With r2SCAN+rVV10//rev-vdW-DF2, we obtain for the reaction Al(CH3)3* → Al(CH3)2* + CH3* on Al/Sc-terminated Al3Sc(111) precovered with 8.6 Cl per nm² (1.16 nm² cell) (remark: the same calculation in rev-vdW-DF2 missed its lab check on clean surfaces' barriers; the layer rearranges into a higher form than its reference, and a lower one may exist) an Ea,rev (from separately adsorbed products) of 1.65 eV. Calculations on Si3H8* → SiH3SiHSiH3* + H* on the Si-terminated tetragonal MoSi2(112) surface with 4.0 N(CH3)2/nm² preadsorbed (slab area 1.24 × 10⁻¹⁴ cm² per cell) with RPBE//rev-vdW-DF2 yield an Ea,rev (from separately adsorbed products) of 1.28 eV, an ETS relative to the gas-phase reactant of 2.66 eV and an ETS(covered) − ETS(clean), both relative to the gas phase of 1.95 eV. Calculations on the surface reaction HI(a) → H(a) + I(a) over Si-terminated TaSi2(10-12) precovered by I at 6.5 per nm² (slab area 1.53 × 10⁻¹⁴ cm² per cell) with optB88-vdW//rev-vdW-DF2 (remark: the same calculation in rev-vdW-DF2 missed its lab check on clean surfaces' barriers; the surface itself rearranges; the barrier may be too high, as the path starts above the reactants' lowest state; the layer rearranges into a higher form than its reference, and a lower one may exist; the search may have missed a lower arrangement of the layer) yield an Ea,rev (from separately adsorbed products) of 0.99 eV. With r2SCAN+rVV10//rev-vdW-DF2, we obtain for the reaction SiH3CH3* → CH3* + SiH3* on Si-terminated CoSi2(111) precovered with 5.4 CH3 per nm² (slab area 1.12 × 10⁻¹⁴ cm² per cell) (remark: the same calculation in rev-vdW-DF2 missed its lab check on clean surfaces' barriers; the surface itself rearranges; the layer rearranges into a lower form than its reference) an Ea,rev (from separately adsorbed products) of 2.86 eV. Calculations on the decomposition of surface-bound H2O2 to surface-bound OOH and H on Rh(111) with 3.0 coadsorbed PF3 per nm² (slab area 1.01 × 10⁻¹⁴ cm² per cell) with RPBE//rev-vdW-DF2 (remark: an adsorbed state may be short-lived; only an estimate, as no saddle converged; further bonds break past the saddle) yield an Ea,rev (from separately adsorbed products) of 0.75 eV. Calculations on the surface reaction CoH(PF3)4(ads) → Co(PF3)4(ads) + H(ads) on Co/Si-terminated CoSi(100) initially covered with 5.1 P adatoms per nm² (slab area 1.56 × 10⁻¹⁴ cm² per cell) with r2SCAN+rVV10//rev-vdW-DF2 (remark: the same calculation in rev-vdW-DF2 missed its lab check on clean surfaces' barriers; the surface itself rearranges; the slab's lower magnetic state isn't used) yield an Ea,rev (from separately adsorbed products) of 0.61 eV. Calculations on the reaction HCOOH* → HCO* + OH* on Ru(10-15) precovered with 1.8 PhEt per nm² (1.69 nm² cell, PhEt: ethylbenzene) with rev-vdW-DF2 (remark: this method missed its lab check on clean surfaces' barriers) yield an Ea,rev (from separately adsorbed products) of 1.03 eV. Calculations on the reaction NH3* + F* → NH2* + HF* on Ir(211) precovered with 12.8 F per nm² (1.09 nm² cell) with r2SCAN+rVV10//rev-vdW-DF2 (remark: the same calculation in rev-vdW-DF2 missed its lab check on clean surfaces' barriers; the layer rearranges into a higher form than its reference, and a lower one may exist; an adsorbed state may be short-lived) yield an Ea,rev (from separately adsorbed products) of 1.26 eV. With optB88-vdW//rev-vdW-DF2, we obtain for the reaction HCN* → CH* + N* on Si-terminated tetragonal WSi2(112) precovered with 12.1 N per nm² (1.24 nm² cell) (remark: the same calculation in rev-vdW-DF2 missed its lab check on clean surfaces' barriers; the surface itself rearranges; the layer rearranges into a higher form than its reference, and a lower one may exist; the layer has a lower arrangement that the search missed; the barrier may be too high, as the path starts above the reactants' lowest state; the saddle has no imaginary mode on a rigid slab; counts from the reactant's rearranged layer; the top may be too high, as its layer is in a higher form than the reactant's; may include a further rebuilding of the surface; a lower path, on which other bonds change too, may exist; the barrier may be too low, as DFT didn't follow the whole path) an Ea,rev (from separately adsorbed products) of 2.40 eV. With RPBE//rev-vdW-DF2, we obtain for HCOOH* → HCOO* + H* on Mo(321) precovered with 7.2 Cl/nm² (slab area 1.11 × 10⁻¹⁴ cm² per cell) (remark: the top lies below the separated reactants or products) an Ea,rev (from separately adsorbed products) of 0.88 eV and an ETS(covered) − ETS(clean), both relative to the gas phase of 0.32 eV. With optB88-vdW//rev-vdW-DF2, we obtain for *Al(CH3)3 → *Al(CH3)2 + *CH3 on NiAl(110) (Al/Ni-terminated, Ni precoverage 22.4 nm⁻²) (slab area 0.94 × 10⁻¹⁴ cm² per cell) (remark: the same calculation in rev-vdW-DF2 missed its lab check on clean surfaces' barriers; an adsorbed state may be short-lived; the surface itself rearranges; the program warned about an electronic state; the layer rearranges into a lower form than its reference) an Ea,rev (from separately adsorbed products) of 0.42 eV. With optB88-vdW//rev-vdW-DF2, we obtain for the reaction SiHCl3* → SiHCl2* + Cl* on Si-terminated C54-TiSi2(111) precovered with 4.4 CH3CH(CH3)O per nm² (1.36 nm² cell) (remark: the same calculation in rev-vdW-DF2 missed its lab check on clean surfaces' barriers; the surface itself rearranges; the layer rearranges into a higher form than its reference, and a lower one may exist; an adsorbed state may be short-lived; the layer has a lower arrangement that the search missed; counts from the reactant's rearranged layer; the search may have missed a lower arrangement of the layer; the barrier may be too low, as DFT didn't follow the whole path; a lower path may have been missed) an Ea,rev (from separately adsorbed products) of 0.95 eV. Calculations on the reaction Si3H8* → SiH3SiH2* + SiH3* on Ni-terminated δ-Ni2Si(100) (axes b < a < c) precovered with 5.7 CO per nm² (1.05 nm² cell) with r2SCAN+rVV10//rev-vdW-DF2 (remark: the same calculation in rev-vdW-DF2 missed its lab check on clean surfaces' barriers; the layer rearranges into a higher form than its reference, and a lower one may exist; the barrier may be too high, as the path starts above the reactants' lowest state) yield an Ea,rev (from separately adsorbed products) of 2.39 eV. With r2SCAN+rVV10//rev-vdW-DF2, we obtain for SiH2Cl2* → SiHCl2* + H* on F-precovered, Si-terminated Mo3Si(110) (14.8 F/nm²) (slab area 1.35 × 10⁻¹⁴ cm² per cell) (remark: the same calculation in rev-vdW-DF2 missed its lab check on clean surfaces' barriers; the surface itself rearranges; the layer rearranges into a higher form than its reference, and a lower one may exist; the layer rearranges into a lower form than its reference; the layer has a lower arrangement that the search missed; counts from the reactant's rearranged layer; may include a further rebuilding of the surface) an Ea,rev (from separately adsorbed products) of 1.75 eV. With r2SCAN+rVV10//rev-vdW-DF2, we obtain for the reaction SiH3Cl* → SiH2Cl* + H* on Si-terminated PtSi(011) (axes b < a < c) precovered with 15.8 Si per nm² (slab area 1.58 × 10⁻¹⁴ cm² per cell) (remark: the same calculation in rev-vdW-DF2 missed its lab check on clean surfaces' barriers; the surface itself rearranges; the layer rearranges into a lower form than its reference; an adsorbed state may be short-lived; the search may have missed a lower arrangement of the layer) an Ea,rev (from separately adsorbed products) of 1.75 eV. Calculations on CuI* → Cu* + I* on θ-CuAl2(001) (Al-terminated) with 6.2 C2H5/nm² preadsorbed (slab area 1.46 × 10⁻¹⁴ cm² per cell) with rev-vdW-DF2 (remark: this method missed its lab check on clean surfaces' barriers; the surface itself rearranges; the layer rearranges into a lower form than its reference; an adsorbed atom has sunk below the surface; the layer has a lower arrangement that the search missed; the barrier may be too high, as the path starts above the reactants' lowest state; the saddle has no imaginary mode on a rigid slab) yield an Ea,rev (from separately adsorbed products) of 0.78 eV. With r2SCAN+rVV10//rev-vdW-DF2, we obtain for the decomposition of Si3H8* to SiH3SiH2* + SiH3* on PF3-covered Ni/Si-terminated NiSi(111) at 2.6 PF3/nm² (slab area 1.16 × 10⁻¹⁴ cm² per cell) (remark: the same calculation in rev-vdW-DF2 missed its lab check on clean surfaces' barriers; the layer rearranges into a higher form than its reference, and a lower one may exist; a lower path, on which other bonds change too, may exist) an Ea,rev (from separately adsorbed products) of 2.53 eV, an ETS relative to the gas-phase reactant of 0.40 eV and an ETS(covered) − ETS(clean), both relative to the gas phase of 0.65 eV. Calculations on the reaction HI* → H* + I* on Ru/Si-terminated CsCl-type RuSi(110) precovered with 5.1 I per nm² (slab area 0.97 × 10⁻¹⁴ cm² per cell) with r2SCAN+rVV10//rev-vdW-DF2 (remark: the same calculation in rev-vdW-DF2 missed its lab check on clean surfaces' barriers; the layer rearranges into a higher form than its reference, and a lower one may exist) yield an Ea,rev (from separately adsorbed products) of 0.48 eV. Calculations on the reaction SiH4* → SiH3* + H* on Si-terminated MnP-type RhSi(011) (axes b < a < c) precovered with 12.6 Si per nm² (1.58 nm² cell) with RPBE//rev-vdW-DF2 (remark: the search may have missed a lower arrangement of the layer) yield an Ea,rev (from separately adsorbed products) of 1.20 eV and an ETS relative to the gas-phase reactant of 0.59 eV. Calculations on the reaction Si3H8* → SiH3SiH2SiH2* + H* on Si-terminated IrSi(011) (axes b < a < c) precovered with 5.1 F per nm² (1.57 nm² cell) with rev-vdW-DF2 (remark: this method missed its lab check on clean surfaces' barriers) yield an Ea,rev (from separately adsorbed products) of 1.58 eV. With r2SCAN+rVV10//rev-vdW-DF2, we obtain for cleavage of SiH2Cl2* into SiH2Cl* + Cl* on a NbSi2(10-12) slab terminated by Si and pre-covered by 7.8 CH3 per nm² (slab area 1.53 × 10⁻¹⁴ cm² per cell) (remark: the same calculation in rev-vdW-DF2 missed its lab check on clean surfaces' barriers; the surface itself rearranges; the layer rearranges into a higher form than its reference, and a lower one may exist; may include a further rebuilding of the surface) an Ea,rev (from separately adsorbed products) of 1.33 eV.